Computed values

According to optB86b-vdW on r2SCAN geometries, chromium diffusion by exchange with a vacancy in MoN (molybdenum mononitride) (Pnma) (replacing molybdenum, paired with a molybdenum vacancy, with b < c < a) (remark: not checked against measurements; the perfect host can distort, which makes this less sure; activation energies built on it missed their lab check) has a migration barrier Em (∥ [010]) of 2.46 eV, an upper limit of the migration energy within the (100) plane of 2.78 eV, an upper bound on the migration barrier for three-dimensional diffusion of 3.19 eV and a peak energy of the highest impurity–vacancy exchange step, measured from the most strongly bound impurity–vacancy pair of 1.94 eV.
According to r2SCAN+rVV10, HfO2 (Pca2₁) doped with Ti at 12.5% of the cation sublattice ((001) film, -2% biaxial strain, Hf28Ti4O64 SQS cell, homogeneous polarization switching with polar and spacer layers interchanged) (remark: this method missed its lab check; real films switch at far lower fields) has an intrinsic coercive field from the maximum slope of the switching path, forward of 19.9 MV/cm and an ideal coercive field from the steepest point of the switching energy profile, backward of 19.5 MV/cm.
At the optB88-vdW on rev-vdW-DF2 geometries level, an ordered monolayer of the thiol C8H18S (R-SH → RS* + ½ H2, R = octyl) on bare Ru(10-10) surface (4.36 × 10¹⁴ molecules/cm², 1 per cell) (remark: this kind of calculation missed its lab check; such changes were mostly too negative; noisy by about 0.05 eV) shows a work function shift relative to the uncoated surface of -1.06 eV.
At the hybrid DFT (HSE06) level, aluminum-site cobalt (CoAl) in 2H-aluminum nitride (charge -2, spin 1, about C1 symmetry, nucleus: Al with 4 N at 1.88 to 1.89 Å, 5.02 Å from the atom with the most spin) (remark: the isotropic part lacks core polarization) shows a ²⁷Al isotropic hyperfine coupling constant of 2.83 MHz and a b(²⁷Al) = (A∥ − A_iso)/2 of 0.35 MHz.
At the r2SCAN on r2SCAN+rVV10 geometries level, one Kr atom in amorphous Ta2O5 (at one cell's lowest site, centred 2.81 Å from the nearest atom of the undisturbed glass, closest contact Kr to O 2.96 Å) (remark: not checked against measurements; a learned potential made the glass) shows an incorporation energy E_inc (free-gas reference, negative means bound) of 0.44 eV.
According to DFT (r2SCAN), the 12 non-hydroxyl O atoms (those within 4 Å of the defect) at interstitial H (charge -1; as a hydroxyl; nearest metals Zn at 2.2 Å, In at 2.3 Å, In at 2.4 Å, In at 2.6 Å and Zn at 2.7 Å) in amorphous In-Zn-O with In:Zn = 2:1 (remark: not checked against measurements; a learned potential made the glass; it may ionize in a larger cell; metals trap two of the electrons, and in HSE06 such forms are almost never as stable as charge +1; includes a lasting rearrangement of the glass; without the cell's charged background, about 0.2 eV higher per unit of positive charge) has an average initial-state O 1s core-level binding energy shift relative to the same atoms in the defect-free structure of 0.07 eV.
At the PBEsol on HSE06 geometries level, S on O's site in monoclinic ZrO2 (P21/c) (charge +1, spin 1/2, on the O site with 3 Zr at a mean 2.09 Å, about C1 symmetry, nucleus: Zr with 6 O at 2.07 to 2.20 Å and 1 S at 2.47 Å, 2.47 Å from the atom with the most spin) (remark: this charge is never the stable one) shows a quadrupolar coupling constant of ⁹¹Zr of 26.1 MHz and a spin-up minus spin-down electron count in the atom's Voronoi cell of 0.002 electrons.
At the PBE0-D3(BJ)//ωB97X-D3(BJ) level, the pre-reaction complex of the gas-phase protonolysis NiCl2 + HN(CH3)2 → Ni(N(CH3)2)Cl + HCl (total spin 1) (remark: not checked against measurements) shows an enthalpy relative to the separated reactants at 298 K of -143.4 kJ mol⁻¹.
According to HSE06 ΔSCF on r2SCAN geometries, an O atom (neighbours Ga at 1.82 Å (which has 4 O), Ga at 1.86 Å (4 O), Ga at 1.95 Å (6 O); 3.97 Å from the defect) at interstitial H (charge -1; as H on metal; nearest metals Ga at 1.5 Å, Ga at 2.5 Å, Ga at 2.8 Å, Ga at 3.2 Å and Ga at 3.4 Å) in amorphous Ga2O3 (remark: not checked against measurements; a learned potential made the glass; usually not the lowest form at this charge; without the cell's charged background, about 0.2 eV higher per unit of positive charge) has an O 1s core-level binding energy shift relative to the O average in the defect-free film of -0.56 eV.
According to r2SCAN on HSE06 geometries, the nitrogen–nitrogen complex (NO–NO) in ordered Hf0.5Zr0.5O2 (Pc) (polar orthorhombic phase, Hf and Zr in alternate (001) planes, charge -1, spin 1/2, on the O site with 2 Hf and 1 Zr at a mean 2.11 Å and the O site with 2 Hf and 2 Zr at a mean 2.19 Å, about C1 symmetry, nucleus: N with 2 Hf at 2.10 to 2.17 Å and 1 Zr at 2.21 Å, part of the defect and with the most spin) (remark: this charge is never the stable one; in a test radical the isotropic part was over 25% off the all-electron value) has a ¹⁴N Fermi contact hyperfine constant of 42.3 MHz and an axial part b of the ¹⁴N hyperfine interaction (A∥ = a_iso + 2b) of 35.9 MHz.
At the DFT (r2SCAN) level, an O dangling bond (backed by one Si) with added H near the interface of SiO2 on 3C-SiC(001) (3.6 Å from interface 1 on the amorphous SiO2 side) (remark: one site in one model; a lower structure may be missing; the same calculation in HSE06 missed its lab check) shows a binding energy of H relative to a free H atom (positive if bound), charge state 0 before and after binding of 5.54 eV and a binding energy (positive if bound) relative to a free H atom (Fermi level at the VBM of 3C-SiC) of 5.54 eV.
At the DD-r2SCAN level, the gold–lithium complex (Au_Si–Li_i) in diamond cubic silicon (M_tot = 3 μ_B at q = +1, M_tot = 2 μ_B at q = 0) (remark: the spin is unsure; such values missed their lab check) shows a vertical emission energy for radiative capture of an electron by the defect in charge state +1 of 0.80 eV, a Franck-Condon photoionization energy for electron release from charge 0 of 0.98 eV, a vertical photoluminescence energy for hole capture at charge 0 of 0.17 eV and a vertical photoionization energy for hole emission from charge state +1 of 0.34 eV.